| Crystal | Symmetry | System | Method | Remark | Enthalpy of formation [eV/atom] |
|---|---|---|---|---|---|
| CeCoSiH | P4/nmm | - | GGA-PBEsol | - | -0.73 |
| ordered RbIn₀.₅Ga₀.₅AsH | P3m1 | 1 + 1 superlattice | PET-OMAD-S (machine-learned potential) | - | -0.35 |
| Ag₂SnAs₂ | P3̄m1 | - | OFR2 | doubtful: it includes the strain energy of another functional's geometry | 0.08 |
| Mo₃Mg | Pm3̄n | - | GGA-PBEsol | - | 0.27 |